- baddeleyite-type HfO2: DFT (PBEsol) calculated band gap 4.0 eV [lab value: band gap = 6.0 eV (monoclinic, approximate)]